First-principles data

## Sc4GeTe3 (P2/c, #13)
r²SCAN results
net spin moment: 0.00 μ_B/atom

## V2Al3 (P4/m)
r²SCAN results
net spin moment: 0.00 μ_B/atom